First-principles data

Q: What does r2SCAN+D3(BJ)-ATM give for MgBi4O8 (space group P-1)?
A: The formation energy is -1.4 eV per atom.

Q: What does RPA@r2SCAN give for TiSiO4 (space group Cmmm)?
A: The formation energy is -3.0 eV per atom.

Q: What does DFT-PBEsol give for ordered CuSn0.5Ge0.5O3 (space group Pmm2, no. 25) (remark: not the ground state; doubtful: it includes the strain energy of another functional's geometry)?
A: The formation energy is -1.1 eV per atom.

Q: What does DFT-PBEsol give for RaTe2 (space group C2/c, no. 15)?
A: The formation energy is -1.1 eV per atom.

Task: estimate the r2SCAN+rVV10 result for TlCu3S2 (space group C2/m, no. 12).
Answer: formation energy -0.3 eV per atom
Experiment gives it a formation enthalpy of -145.8 kJ/mol (298 K, EMF).

Task: estimate the r2SCAN+rVV10 result for NbIr3 (space group P63/mmc, no. 194) (remark: doubtful: it includes the strain energy of another functional's geometry).
Answer: formation energy -0.7 eV per atom

Q: What does DFT-PBEsol give for YScO3 (space group P63/mmc, no. 194)?
A: The formation energy is -3.6 eV per atom.

Task: estimate the DFT-PBEsol result for Ni2In (space group Fd-3m, no. 227).
Answer: formation energy -0.1 eV per atom

Task: estimate the PET-MAD-S 1.6 (machine-learned potential) result for ordered Hg0.4Zn0.6Se0.8Te0.2 (space group R3m, no. 160).
Answer: formation energy -0.6 eV per atom

Q: What does DFT-r2SCAN give for RuPSe (space group P21/c, no. 14)?
A: The formation energy is -0.5 eV per atom.

Q: What does r2SCAN+SOC give for ordered In0.4Ga0.6P0.8Sb0.2 (space group Cm, no. 8) (remark: doubtful: it includes the strain energy of another functional's geometry)?
A: The formation energy is -0.4 eV per atom.

Q: What does DFT-HSE06 give for Zr3NbCN3 (space group Amm2) (remark: doubtful: it includes the strain energy of another functional's geometry)?
A: The formation energy is -1.5 eV per atom.

Task: estimate the r2SCAN+D4 result for Ga7As4Sb3 (space group R3m, no. 160) (remark: doubtful: it includes the strain energy of another functional's geometry).
Answer: formation energy -0.3 eV per atom

Task: estimate the SevenNet-l3i5 (machine-learned potential) result for In3Ga2P2Sb3 (space group R3m).
Answer: formation energy -0.1 eV per atom

Q: What does rSCAN give for Ba2AlAsO6 (space group Fm-3m)?
A: The formation energy is -2.6 eV per atom.

Q: What does DFT-r2SCAN give for Al2Se3 (space group I41md)?
A: The formation energy is -1.0 eV per atom.
In the lab, Al2Se3 (phase not stated) shows a formation enthalpy of -135 kcal/mol, or -1.17 eV/atom (298 K).